* ordered Sr₀.₇₅Ca₀.₂₅RhSn (#107): MS0 (remark: doubtful: it includes the strain energy of another functional's geometry) energy of mixing from SrRhSn and CaRhSn in the P4/nmm structure 1.592 meV/atom